Computed values

TiMoCAs (space group P$\bar{6}$m2, No. 187) | HSE06 | electronic density of states near the Fermi level (within about 0.2 eV): 0.301 states/eV per atom
MnGeAl (space group P4/nmm, No. 129), constrained to the MnCoAl lattice | WC | electronic density of states near the Fermi level (within about 0.2 eV): 0.509 states/eV per atom
Sr2ZrAlO6 (space group Fm-3m) | LDA | electronic density of states near the Fermi level (within about 0.2 eV): 0.452 states/eV per atom
PdCu4Sb (space group F-43m), +3.38% shear strain between [001] and [110] | LDA | electronic density of states near the Fermi level (within about 0.2 eV): 0.403 states/eV per atom | energy relative to the unstrained structure: 2.589 meV atom⁻¹ | shear stress: 1.902 GPa
PtAu (space group P6$_3$/mmc, No. 194) | r2SCAN | electronic density of states near the Fermi level (within about 0.2 eV): 0.510 states/eV per atom | Fermi velocity averaged over the Fermi surface: 7.300 10⁵ m/s | free-carrier plasma energy averaged over all directions: 6.917 eV | in-plane Drude plasma frequency: 7.347 eV | ħω_p,c: 5.965 eV | ⟨ρλ⟩ (orientational average): 8.499 10⁻¹⁶ Ω m²
Y$_3$Sb$_2$Se (space group P$\bar{3}$m1, No. 164) | HSE12s+SOC (remark: doubtful: the k-mesh, or the interpolation on it, may be too coarse) | electronic density of states near the Fermi level (within about 0.2 eV): 0.279 states/eV per atom
SrAgZn$_2$Ga (space group Imm2, No. 44), constrained to the SrMgZn$_2$Ga lattice | WC | electronic density of states near the Fermi level (within about 0.2 eV): 0.526 states/eV per atom
W3Fe (space group Fm-3m) | PBEsol (remark: not the ground state) | electronic density of states near the Fermi level (within about 0.2 eV): 0.630 states/eV per atom | Fermi velocity averaged over the Fermi surface: 2.982 10⁵ m/s | spin polarisation near the Fermi level: 23.75 % | Hill shear modulus: 117.8 GPa | polycrystalline Young's modulus (Hill): 310.9 GPa | C11: 408.7 GPa
NbTiFe (space group Imma, No. 74) | PBEsol | electronic density of states near the Fermi level (within about 0.2 eV): 0.998 states/eV per atom | spin polarisation near the Fermi level: -2.49 % | Hill shear modulus: 70.41 GPa | polycrystalline Young's modulus (Hill): 187.8 GPa | largest single-site spin moment (m$_{max}$): 0.608 μ_B | VRH Poisson's ratio: 0.334
Mg$_2$ZrLi (space group P4/mmm, No. 123), constrained to the Mg$_2$ZrCu lattice | mBEEF | electronic density of states near the Fermi level (within about 0.2 eV): 0.788 states/eV per atom | Fermi velocity averaged over the Fermi surface: 4.359 10⁵ m/s
Zr2RuZn (space group P4/mmm) | SCAN+rVV10 | electronic density of states near the Fermi level (within about 0.2 eV): 0.378 states/eV per atom
Ti$_3$FeAl$_4$ (space group P4/mmm, No. 123), constrained to the Mn$_3$FeAl$_4$ lattice | PBEsol+SOC | electronic density of states near the Fermi level (within about 0.2 eV): 0.841 states/eV per atom
ordered InAs$_{0.25}$P$_{0.75}$ (space group Pm$\bar{3}$m, No. 221) | PBEsol | electronic density of states near the Fermi level (within about 0.2 eV): 0.577 states/eV per atom
VMnIrNi (space group Pmmm, No. 47) | r2SCAN+rVV10 (remark: doubtful) | electronic density of states near the Fermi level (within about 0.2 eV): 0.787 states/eV per atom | Fermi velocity averaged over the Fermi surface: 3.248 10⁵ m/s | spin polarisation near the Fermi level: -33.93 % | largest single-site spin moment (m$_{max}$): 3.355 μ_B
TiZrTaSe$_6$ (space group P3m1, No. 156), +0.75% equibiaxial strain in (0001) | HSE12 | electronic density of states near the Fermi level (within about 0.2 eV): 0.274 states/eV per atom
Mn3Ga (space group Fm-3m) | HISS | electronic density of states near the Fermi level (within about 0.2 eV): 0.270 states/eV per atom | spin polarisation near the Fermi level: -7.65 % | largest single-site spin moment (m$_{max}$): 4.605 μ_B [expt.: Mn3Ga (D0_22, I4/mmm): ordered moment = 3.29 μB (for Mn, 2b site, total magnitude, tilted 21 deg from c-axis, neutron diffraction)]
Mg$_3$ZrIr$_4$ (space group Im$\bar{3}$m, No. 229) | PBEsol | electronic density of states near the Fermi level (within about 0.2 eV): 0.303 states/eV per atom
PbSi$_4$C (space group Imm2, No. 44), uniaxial strain ε = -2.4% along [010] | r2SCAN+SOC | electronic density of states near the Fermi level (within about 0.2 eV): 0.248 states/eV per atom | energy relative to the unstrained structure: 4.856 meV atom⁻¹ | uniaxial tensile stress (negative in compression): -3.504 GPa
HfNb$_5$ (space group C2/m, No. 12) | r2SCAN | electronic density of states near the Fermi level (within about 0.2 eV): 1.374 states/eV per atom
TaTiRu$_3$ (space group Cmcm, No. 63) | rev-vdW-DF2 | electronic density of states near the Fermi level (within about 0.2 eV): 0.473 states/eV per atom
Mg$_2$NiN$_2$ (space group C2/m, No. 12), +3% equibiaxial strain in (001) | MS-B86bl | electronic density of states near the Fermi level (within about 0.2 eV): 0.129 states/eV per atom
Ba$_2$ZrTaO$_6$ (space group Fm$\bar{3}$m, No. 225), constrained to the Ba$_2$TiTaO$_6$ lattice | LDA | electronic density of states near the Fermi level (within about 0.2 eV): 0.165 states/eV per atom
TiAl3-type VPd$_3$, shear strain of +3% between the [100] and [001] directions | r2SCAN+rVV10 | electronic density of states near the Fermi level (within about 0.2 eV): 0.811 states/eV per atom | Fermi velocity averaged over the Fermi surface: 3.330 10⁵ m/s | spin polarisation near the Fermi level: 43.07 % | largest single-site spin moment (m$_{max}$): 1.438 μ_B
Ti2IrGe5 (space group C222) | HISS+SOC | electronic density of states near the Fermi level (within about 0.2 eV): 0.334 states/eV per atom